Simulation summary

- gas-phase dissociative electron attachment e⁻ + YCl2(SMe) → YCl(SMe) + Cl⁻: PBE0-D3(BJ)//ωB97X-D3(BJ) (remark: not checked against measurements) thermochemical threshold at 0 K 1.78 eV